DFT results

## MnRb₂P₄O₁₂ (#14)
r²SCAN+U results
field gradient Vzz (Mn): 1.22 ×10²¹ V/m²
field gradient's asymmetry (Mn): 0.50
quadrupole coupling size (Mn): 9.74 MHz
highest NQR line (Mn): 2.80 MHz

## lanthanum scandium zirconium oxide (La₂ScZrO) (#123)
r²SCAN results
field gradient Vzz (La): -12.6 ×10²¹ V/m²
field gradient's asymmetry (La): 0.70
quadrupole coupling size (La): 62.6 MHz
highest NQR line (La): 12.7 MHz
field gradient Vzz (Sc): -8.24 ×10²¹ V/m²
field gradient's asymmetry (Sc): 0.00

## Ba₆Te₃SeBr₂ (#12)
r²SCAN+rVV10 results
field gradient Vzz (Se): -2.61 ×10²¹ V/m²
field gradient's asymmetry (Se): 0.10
field gradient Vzz (Br): -2.61 ×10²¹ V/m²
field gradient's asymmetry (Br): 0.02
quadrupole coupling size (Br): 19.5 MHz
highest NQR line (Br): 9.74 MHz

## YLaPS (#160)
r²SCAN results
field gradient Vzz (La): -0.89 ×10²¹ V/m²
field gradient's asymmetry (La): 0.00
quadrupole coupling size (La): 4.44 MHz
highest NQR line (La): 0.951 MHz
field gradient Vzz (Y): 0.79 ×10²¹ V/m²
field gradient's asymmetry (Y): 0.00

## francium gold uranium telluride (FrAuUTe₃) (#63)
r²SCAN+rVV10 results
field gradient Vzz (Fr): 11.9 ×10²¹ V/m²
field gradient's asymmetry (Fr): 0.39

## ScNiZn2 (Cmcm)
r²SCAN results
field gradient Vzz (Sc): 2.71 ×10²¹ V/m²
field gradient's asymmetry (Sc): 0.60
quadrupole coupling size (Sc): 14.4 MHz
highest NQR line (Sc): 2.97 MHz
field gradient Vzz (Ni): 5.31 ×10²¹ V/m²
field gradient's asymmetry (Ni): 0.15

## AuMn₄GeC₂ (#187)
r²SCAN results
field gradient Vzz (Ge): -15.6 ×10²¹ V/m²
field gradient's asymmetry (Ge): 0.00
quadrupole coupling size (Ge): 73.7 MHz
highest NQR line (Ge): 12.3 MHz
field gradient Vzz (C): 0.38 ×10²¹ V/m²
field gradient's asymmetry (C): 0.00

## C₁₂H₁₄N₂O₄S (#7)
r²SCAN+rVV10 results
field gradient Vzz (S): 20.9 ×10²¹ V/m²
field gradient's asymmetry (S): 0.63
quadrupole coupling size (S): 35.2 MHz
highest NQR line (S): 18.7 MHz

## barium nickel rhodium germanide (BaNiRhGe₂) (#119)
r²SCAN results
field gradient Vzz (Ba): -10.3 ×10²¹ V/m²
field gradient's asymmetry (Ba): 0.00
quadrupole coupling size (Ba): 58.6 MHz
highest NQR line (Ba): 29.3 MHz
field gradient Vzz (Ni): -0.13 ×10²¹ V/m²
field gradient's asymmetry (Ni): 0.00

## Ba-Sr-Mg-In compound BaSrMg₂In₂ (#164)
r²SCAN results
field gradient Vzz (Ba): -3.20 ×10²¹ V/m²
field gradient's asymmetry (Ba): 0.00
quadrupole coupling size (Ba): 18.3 MHz
highest NQR line (Ba): 9.13 MHz
field gradient Vzz (Sr): 1.89 ×10²¹ V/m²
field gradient's asymmetry (Sr): 0.00

## CaH4I2O10·4H2O (C2/c)
r²SCAN+rVV10 results
field gradient Vzz (Ca): 2.31 ×10²¹ V/m²
field gradient's asymmetry (Ca): 0.23
quadrupole coupling size (Ca): 2.28 MHz
highest NQR line (Ca): 0.485 MHz
field gradient Vzz (I): -14.0 ×10²¹ V/m²
field gradient's asymmetry (I): 0.81

## hafnium chromium boride (HfCrB₂) (#38)
r²SCAN results
field gradient Vzz (Hf): -4.88 ×10²¹ V/m²
field gradient's asymmetry (Hf): 0.53
quadrupole coupling size (Hf): 398 MHz
highest NQR line (Hf): 82.6 MHz
field gradient Vzz (Cr): 2.68 ×10²¹ V/m²
field gradient's asymmetry (Cr): 0.34

## lanthanum titanium rhodium silicide (La₂TiRh₄Si₃) (#115)
r²SCAN results
field gradient Vzz (La): -5.74 ×10²¹ V/m²
field gradient's asymmetry (La): 0.90
quadrupole coupling size (La): 28.6 MHz
highest NQR line (La): 5.60 MHz
field gradient Vzz (Ti): 3.28 ×10²¹ V/m²
field gradient's asymmetry (Ti): 0.00

## lanthanum ruthenium silver carbide (La₂RuAgC) (#123)
r²SCAN results
field gradient Vzz (La): -28.3 ×10²¹ V/m²
field gradient's asymmetry (La): 0.32
quadrupole coupling size (La): 141 MHz
highest NQR line (La): 29.9 MHz
field gradient Vzz (Ru): -29.3 ×10²¹ V/m²
field gradient's asymmetry (Ru): 0.00

## Na₄Sb₃AsSe₈ (#166)
r²SCAN+rVV10 results
field gradient Vzz (Sb): 1.43 ×10²¹ V/m²
field gradient's asymmetry (Sb): 0.66
quadrupole coupling size (Sb): 18.7 MHz
highest NQR line (Sb): 5.24 MHz
field gradient Vzz (As): 0.51 ×10²¹ V/m²
field gradient's asymmetry (As): 0.00

## magnesium indium selenide (Mg₃InSe₄) (#215)
r²SCAN+rVV10 results
field gradient Vzz (Mg): -0.56 ×10²¹ V/m²
field gradient's asymmetry (Mg): 0.00
quadrupole coupling size (Mg): 2.71 MHz
highest NQR line (Mg): 0.814 MHz
field gradient Vzz (In): 0.00 ×10²¹ V/m²
field gradient Vzz (Se): 7.60 ×10²¹ V/m²

## Cs2CeNdS4 (P-3m1)
r²SCAN+rVV10 results
field gradient Vzz (Cs): -15.3 ×10²¹ V/m²
field gradient's asymmetry (Cs): 0.00
quadrupole coupling size (Cs): 1.27 MHz
highest NQR line (Cs): 0.271 MHz

## Rb3Mg2H7 (I4/mmm)
r²SCAN results
field gradient Vzz (Mg): -0.63 ×10²¹ V/m²
field gradient's asymmetry (Mg): 0.00
quadrupole coupling size (Mg): 3.05 MHz
highest NQR line (Mg): 0.914 MHz

## nickel iridium telluride (NiIrTe₄) (#10)
r²SCAN+rVV10 results
field gradient Vzz (Ni): 1.76 ×10²¹ V/m²
field gradient's asymmetry (Ni): 0.44
quadrupole coupling size (Ni): 6.89 MHz
highest NQR line (Ni): 3.55 MHz

## CoCuYRaO₅ (#129)
r²SCAN+U results
field gradient Vzz (Ra): 14.9 ×10²¹ V/m²
field gradient's asymmetry (Ra): 0.00
field gradient Vzz (Y): -1.12 ×10²¹ V/m²
field gradient's asymmetry (Y): 0.00
field gradient Vzz (Cu): -8.04 ×10²¹ V/m²
field gradient's asymmetry (Cu): 0.00

## Y-Ni-Al compound YNi₅Al (#62)
r²SCAN results
field gradient Vzz (Y): 2.68 ×10²¹ V/m²
field gradient's asymmetry (Y): 0.32
field gradient Vzz (Al): 0.98 ×10²¹ V/m²
field gradient's asymmetry (Al): 0.39
quadrupole coupling size (Al): 3.47 MHz
highest NQR line (Al): 1.01 MHz

## Al₄Na₃KGe₄O₁₆ (#4)
r²SCAN results
field gradient Vzz (K): -2.52 ×10²¹ V/m²
field gradient's asymmetry (K): 0.45
quadrupole coupling size (K): 3.68 MHz
highest NQR line (K): 1.90 MHz

## magnesium niobium oxide (MgNb₄O₁₀) (#1)
r²SCAN results
field gradient Vzz (Mg): 1.46 ×10²¹ V/m²
field gradient's asymmetry (Mg): 0.65
quadrupole coupling size (Mg): 7.02 MHz
highest NQR line (Mg): 1.97 MHz

## copper scandium sulfide (CuSc₆S₅) (#12)
r²SCAN results
field gradient Vzz (Cu): 0.32 ×10²¹ V/m²
field gradient's asymmetry (Cu): 0.28
quadrupole coupling size (Cu): 1.71 MHz
highest NQR line (Cu): 0.865 MHz

## HfTa5B4 (P4/m)
r²SCAN results
field gradient Vzz (Hf): 7.18 ×10²¹ V/m²
field gradient's asymmetry (Hf): 0.00
quadrupole coupling size (Hf): 585 MHz
highest NQR line (Hf): 125 MHz
field gradient Vzz (B): 0.19 ×10²¹ V/m²
field gradient's asymmetry (B): 0.94

## lithium lanthanum tantalum oxide (LiLa₂TaO₆) (#14)
r²SCAN results
field gradient Vzz (Li): -0.038 ×10²¹ V/m²
field gradient's asymmetry (Li): 0.55
quadrupole coupling size (Li): 0.036 MHz
highest NQR line (Li): 0.019 MHz
field gradient Vzz (La): -11.7 ×10²¹ V/m²
field gradient's asymmetry (La): 0.26

## Cm(CO₃)F (#189)
r²SCAN results
field gradient Vzz (C): 3.18 ×10²¹ V/m²
field gradient's asymmetry (C): 0.07

## Cs2HgZn3F12 (C2/m)
r²SCAN results
field gradient Vzz (Cs): -1.18 ×10²¹ V/m²
field gradient's asymmetry (Cs): 0.83
quadrupole coupling size (Cs): 0.098 MHz
highest NQR line (Cs): 0.019 MHz

## La₆GeP₂Se₃ (#12)
r²SCAN+rVV10 results
field gradient Vzz (Ge): 0.70 ×10²¹ V/m²
field gradient's asymmetry (Ge): 0.72
quadrupole coupling size (Ge): 3.33 MHz
highest NQR line (Ge): 0.531 MHz
field gradient Vzz (P): 0.53 ×10²¹ V/m²
field gradient's asymmetry (P): 0.42

## rubidium sodium ytterbium bromide (Rb₂NaYbBr₆) (#225)
r²SCAN+rVV10 results
field gradient Vzz (Rb): -0.112 ×10²¹ V/m²
field gradient's asymmetry (Rb): 0.00
quadrupole coupling size (Rb): 0.361 MHz
highest NQR line (Rb): 0.181 MHz
field gradient Vzz (Na): 0.015 ×10²¹ V/m²
field gradient's asymmetry (Na): 0.00

## Cs2Sn2Se2S (C2/m)
r²SCAN+rVV10 results
field gradient Vzz (Cs): -7.00 ×10²¹ V/m²
field gradient's asymmetry (Cs): 0.82
quadrupole coupling size (Cs): 0.580 MHz
highest NQR line (Cs): 0.115 MHz
field gradient Vzz (Sn): -8.17 ×10²¹ V/m²
field gradient's asymmetry (Sn): 0.16

## Sr-Sc-In compound SrSc₅In₃ (#193)
r²SCAN results
field gradient Vzz (Sr): 5.11 ×10²¹ V/m²
field gradient's asymmetry (Sr): 0.00
quadrupole coupling size (Sr): 37.7 MHz
highest NQR line (Sr): 6.28 MHz
field gradient Vzz (In): -5.80 ×10²¹ V/m²
field gradient's asymmetry (In): 0.59